At the rev-vdW-DF2 level, BCl₃/TiN(100), clean surface (non-dissociative adsorption, θ = 0.86 nm⁻²) (remark: the same calculation in r2SCAN+rVV10 missed its lab check) shows an adsorption energy (negative if bound) of -2.14 eV.
According to RPBE//rev-vdW-DF2, NiI₂ adsorption on Ni-terminated δ-Ni₂Si(100), axes ordered b < a < c (remark: the same calculation in rev-vdW-DF2 missed its lab check; some starts fell apart, so it may be short-lived) has an adsorption energy (negative if bound) of -3.35 eV and a formation energy (against Ni(s), HI(g) and H2(g)) of -2.95 eV.
According to RPA@PBEsol//r²SCAN+rVV10, H₂S adsorbed on an amorphous Si₃N₄ surface carrying 4.3 F and 4.3 NH per nm² (non-dissociative adsorption, θ = 0.86 nm⁻²) (remark: not checked against measurements; one small patch, and a learned potential made the glass; the surface is metastable, as it has a lower form) has an adsorption energy (negative if bound) of -0.31 eV.
According to HSE06-D3//r²SCAN+rVV10, MeNH2 adsorbed on bare α-Al2O3(0001) (non-dissociative adsorption, θ = 0.73 nm⁻²) has an adsorption energy (negative if bound) of -2.08 eV.
According to r²SCAN+rVV10, TaCl₅ adsorbed on silanol-terminated α-cristobalite SiO₂(101), 4.9 single (non-geminal) silanols per nm² (non-dissociative adsorption, θ = 0.61 nm⁻²) (remark: this method missed its lab check) has an adsorption energy (negative if bound) of -1.16 eV.
According to vdW-DF2, H₂Se on unpassivated, bare Mo(110) (non-dissociative adsorption, θ = 0.89 nm⁻²) (remark: the same calculation in r2SCAN+rVV10 missed its lab check; at best metastable, as a reacted form is lower in r2SCAN+rVV10) has an adsorption energy (negative if bound) of -0.52 eV.
According to optB88-vdW//rev-vdW-DF2, CO₂ on the Si-terminated (111) surface of NiSi₂ (remark: the same calculation in rev-vdW-DF2 missed its lab check) has an adsorption energy (negative if bound) of -0.30 eV and a formation energy (against H2O(g), CH4(g) and H2(g)) of 1.58 eV.
At the RPBE//rev-vdW-DF2 level, O₂ on Si-terminated tetragonal MoSi₂(112) with 7.3 preadsorbed O atoms per nm² (in-plane cell area 1.24 nm²) (remark: the same calculation in rev-vdW-DF2 missed its lab check on clean surfaces; the surface itself rearranges; the layer rearranges into a lower form than its reference; an adsorbed state may be short-lived; it may split as it lands; the layer has a lower arrangement that the search missed; may include a further rebuilding of the surface) shows an adsorption energy (negative if bound) of -2.97 eV.